DFT results

compound; space group; system; method; calculated smallest direct gap [eV]
Pb4Cd2Se3Te3; Cm; at 1.5 GPa; EV93; 0.984